Nb8Pd in Fmmm, wavelength: 633, thickness: 10
functional: r²SCAN+rVV10, for the best-conducting or the mean polarisation
first plasmon energy E_p (best-conducting or mean polarisation): 10.92 eV

Y2ThSe4 in Cmmm
functional: r²SCAN+rVV10, for the best-conducting or the mean polarisation
first plasmon energy E_p (best-conducting or mean polarisation): 1.76 eV

Li2MgIr in P-43m
functional: r²SCAN, for the best-conducting or the mean polarisation
remark: above a zero of ε1 at 0.84 eV that is too damped to count
first plasmon energy E_p (best-conducting or mean polarisation): 6.70 eV

LiMg2Pt2Ge2 in P-4m2, wavelength: 633, thickness: 10
functional: PBEsol, for the best-conducting or the mean polarisation
first plasmon energy E_p (best-conducting or mean polarisation): 2.33 eV

BaMg2Al2 in I4/mmm
functional: r²SCAN, for the best-conducting or the mean polarisation
remark: above a zero of ε1 at 2.35 eV that is too damped to count
first plasmon energy E_p (best-conducting or mean polarisation): 10.54 eV

CaCd2Ge2 in I4/mmm
functional: r²SCAN, for the best-conducting or the mean polarisation
first plasmon energy E_p (best-conducting or mean polarisation): 11.07 eV

Zn2F5 in Cmmm
functional: r²SCAN+rVV10, for the best-conducting or the mean polarisation
first plasmon energy E_p (best-conducting or mean polarisation): 3.08 eV

CdTaS2 in P6_3/mmc
functional: r²SCAN+rVV10, for the best-conducting or the mean polarisation
first plasmon energy E_p (best-conducting or mean polarisation): 1.65 eV

CuBe in Pm-3m
functional: r²SCAN, for the best-conducting or the mean polarisation
first plasmon energy E_p (best-conducting or mean polarisation): 3.24 eV

gold dioxide (AuO2) in P4_2/mnm
functional: r²SCAN, for the best-conducting or the mean polarisation
first plasmon energy E_p (best-conducting or mean polarisation): 8.39 eV

Hg3WF6 in P-31m
functional: r²SCAN, for the best-conducting or the mean polarisation
first plasmon energy E_p (best-conducting or mean polarisation): 4.41 eV

TaSeS in R3m
functional: r²SCAN, for the best-conducting or the mean polarisation
remark: above a zero of ε1 at 1.89 eV that is too damped to count
first plasmon energy E_p (best-conducting or mean polarisation): 21.67 eV

WNiP2 in P6_3/mmc
functional: r²SCAN, for the best-conducting or the mean polarisation
first plasmon energy E_p (best-conducting or mean polarisation): 22.41 eV

Rb2TlPo6 in Immm
functional: r²SCAN+rVV10, for the best-conducting or the mean polarisation
first plasmon energy E_p (best-conducting or mean polarisation): 4.77 eV

Li2Zn3Al in P6_3/mmc
functional: r²SCAN, for the best-conducting or the mean polarisation
first plasmon energy E_p (best-conducting or mean polarisation): 12.33 eV

MgAuGe in F-43m
functional: r²SCAN, for the best-conducting or the mean polarisation
first plasmon energy E_p (best-conducting or mean polarisation): 2.29 eV

LiMg2In3 in Pmma
functional: r²SCAN, for the best-conducting or the mean polarisation
first plasmon energy E_p (best-conducting or mean polarisation): 11.62 eV

Y4SbTe3 in Pm-3m
functional: r²SCAN, for the best-conducting or the mean polarisation
remark: above a zero of ε1 at 1.72 eV that is too damped to count
first plasmon energy E_p (best-conducting or mean polarisation): 15.89 eV

Sc2PdPt in Fm-3m
functional: r²SCAN, for the best-conducting or the mean polarisation
remark: above a zero of ε1 at 2.58 eV that is too damped to count
first plasmon energy E_p (best-conducting or mean polarisation): 11.01 eV

BaMg2Ge2 in I4/mmm
functional: r²SCAN, for the best-conducting or the mean polarisation
remark: above a zero of ε1 at 0.43 eV that is too damped to count
first plasmon energy E_p (best-conducting or mean polarisation): 12.05 eV

Ba2BiPtO6 in Fm-3m
functional: r²SCAN, for the best-conducting or the mean polarisation
first plasmon energy E_p (best-conducting or mean polarisation): 1.27 eV

Ca2Al7Si in P4mm
functional: r²SCAN, for the best-conducting or the mean polarisation
first plasmon energy E_p (best-conducting or mean polarisation): 13.89 eV

Lu4ReTe2 in I4/mcm, wavelength: 633, thickness: 10
functional: r²SCAN+rVV10, for the best-conducting or the mean polarisation
remark: above a zero of ε1 at 1.01 eV that is too damped to count
first plasmon energy E_p (best-conducting or mean polarisation): 15.12 eV

ZnAl in P-6m2, wavelength: 633, thickness: 10
functional: PBEsol, for the best-conducting or the mean polarisation
first plasmon energy E_p (best-conducting or mean polarisation): 14.77 eV